formula	functional	remark	log10 of the backward rate constant in s⁻¹ (300 °C, per site at unit coverages)
MoOI₄* → MoOI₃* + I* on the Si-terminated (101̄1) surface of hexagonal MoSi₂	harmonic transition-state theory on optB88-vdW//rev-vdW-DF2	the same calculation in rev-vdW-DF2 missed its lab check on barriers; the surface itself rearranges; the saddle has no imaginary mode on a rigid slab; the saddle is mainly another motion than the bond's breaking; further bonds break past the saddle	0.5